{"formula": "Zr27O49", "sg": "P3m1", "case": "(11-20) biaxial strain, ε_∥ = +1.6%, ε_⊥ = 0", "xc": "r2SCAN+SOC", "remark": "doubtful: the cells may differ in a second way, such as a distortion that only some of them made, so their differences needn't come from the stated change", "near-Fermi-level density of states (DOS, window half-width ≈ 0.4 eV) [states/eV per atom]": 0.122}
{"formula": "L10 MnNi", "sg": "P4/mmm", "xc": "rSCAN", "near-Fermi-level density of states (DOS, window half-width ≈ 0.4 eV) [states/eV per atom]": 0.643, "maximum spin magnetic moment on a single atom [μB]": 3.717}
{"formula": "PtNi3Ca8", "sg": "Pm", "case": "[001] axis strained uniaxially by -1.6%", "xc": "DFT-PBEsol", "near-Fermi-level density of states (DOS, window half-width ≈ 0.4 eV) [states/eV per atom]": 0.725, "total energy per atom referenced to zero strain [meV per atom]": 0.922, "uniaxial tensile stress (negative in compression) [GPa]": -0.622}
{"formula": "CrGeAl2", "sg": "I4/mmm", "xc": "BEEF-vdW", "near-Fermi-level density of states (DOS, window half-width ≈ 0.4 eV) [states/eV per atom]": 0.560, "maximum spin magnetic moment on a single atom [μB]": 2.095}
{"formula": "Ir2Co2Hf3Si5", "sg": "Pmm2", "xc": "BEEF-vdW", "near-Fermi-level density of states (DOS, window half-width ≈ 0.4 eV) [states/eV per atom]": 0.490}
{"formula": "Nb10Mo", "sg": "C2/m", "xc": "r2SCAN+SOC", "near-Fermi-level density of states (DOS, window half-width ≈ 0.4 eV) [states/eV per atom]": 1.258}
{"formula": "Zr4Pd4Cu4Ga2AlIn", "sg": "I-42m", "xc": "DFT-r2SCAN", "near-Fermi-level density of states (DOS, window half-width ≈ 0.4 eV) [states/eV per atom]": 0.391}
{"formula": "WAlO4", "sg": "I41/a", "xc": "DFT-r2SCAN", "near-Fermi-level density of states (DOS, window half-width ≈ 0.4 eV) [states/eV per atom]": 0.449, "energy difference ΔE with respect to the C2/m ordered configuration [meV per atom]": 142.7}
{"formula": "Ag2NiPd9", "sg": "P4/mmm", "xc": "PBEsol+SOC", "near-Fermi-level density of states (DOS, window half-width ≈ 0.4 eV) [states/eV per atom]": 1.261, "magnitude of the largest atomic orbital magnetic moment [μB]": 0.103}
{"formula": "Y4CoRhPd", "sg": "P2/m", "xc": "GAM", "near-Fermi-level density of states (DOS, window half-width ≈ 0.4 eV) [states/eV per atom]": 0.752}
{"formula": "Mn4Ru8SbAs3", "sg": "Pm-3m", "case": "-0.75% uniaxial strain along [001]", "xc": "DFT-PBEsol", "near-Fermi-level density of states (DOS, window half-width ≈ 0.4 eV) [states/eV per atom]": 0.609, "spin polarization near E_F [%]": 75.10, "maximum spin magnetic moment on a single atom [μB]": 3.397, "total energy per atom referenced to zero strain [meV per atom]": 0.557, "uniaxial tensile stress (negative in compression) [GPa]": -1.704}
{"formula": "Ni8Fe2Nb", "sg": "C2/m", "xc": "DFT-PBEsol", "near-Fermi-level density of states (DOS, window half-width ≈ 0.4 eV) [states/eV per atom]": 1.022, "spin polarization near E_F [%]": -32.27, "maximum spin magnetic moment on a single atom [μB]": 2.637}